First-principles data

rev-vdW-DF2 run on α-cristobalite SiO2(101) surface with 4.9 single silanol groups per nm², band of the antisymmetric La-O stretch of OH bonded to La (one mode per cell) at the reacting site before the step La-O-H* + Hf(NMe2)4 → La-O-Hf(NMe2)3* + HNMe2 (earlier: LaCp3 binds at O-H and loses Cp as CpH, then H2O replaces the grafted group's Cp with OH, releasing CpH (twice)), 1.6 nm² supercell (remark: such values missed their lab check in r2SCAN+rVV10; other bonds also changed, which the equation doesn't show; less sure, as it couples to atoms that were held) finished: harmonic wavenumber = 470 cm-1